Bi1 La3 O6 in R-3, gap: HSE06, wavelength: 589, thickness: 500 by r²SCAN with independent particles and HSE06's gap, at long wavelengths -> n(0) (IPA) 2.09, long-wavelength birefringence in the independent-particle approximation 0.023
antiperovskite Ca3BiN in Pm-3m by strained cells' levels (r²SCAN, without spin-orbit coupling) -> DP constant for holes 2.3 eV
Hg1 Mg14 O16 Zn1 in P4/mmm by hybrid DFT (HSE06) -> cell volume per atom 9.7 Å³ per atom
Al6 Ta1 Ti1 in P4/mmm, (113) surface plane by DFT (r2SCAN) -> E_surf 1.92 J/m^2
Ba3LaO4 in R-3m, (01-15) surface by r²SCAN+rVV10 -> E_surf 0.66 J/m^2
CaNi2(O2)(PO4)2 in Fddd by r²SCAN+U -> formation energy -2.03 eV atom⁻¹
double perovskite Ca2ScSbO6 by DFT (r2SCAN) -> lattice thermal conductivity along the a axis at 300 K from the Boltzmann transport equation with r2SCAN 6.70 W/(m·K), BTE-calculated b-direction phonon thermal conductivity κph at 300 K in r2SCAN 6.79 W/(m·K), lattice thermal conductivity κL in the c direction at 300 K from the phonon BTE with the r2SCAN functional 7.19 W/(m·K), phonon mean-free-path at a normalised accumulated thermal conductivity of 0.5 at 300 K (Peierls–Boltzmann equation, r²SCAN) 43.9 nm, isotopically pure average lattice thermal conductivity at 300 K (r2SCAN, BTE) 6.99 W/(m·K), fractional four-phonon contribution to the inverse lifetime of heat-carrying phonons at 300 K from Boltzmann transport theory at the r2SCAN level 8.8 %
monoclinic bismuth sesquioxide, element: O, site: O2 by the Bethe-Salpeter equation for an X-ray absorption spectrum (on r²SCAN's bands) (remark: at one of O's 3 sites) -> O K-edge XANES first-peak cross section (BSE) 2.00 Mb